Calculated properties

At the r2SCAN level, InBPAs (space group Pmm2) shows an average volume per atom of 19.0 Å^3/atom.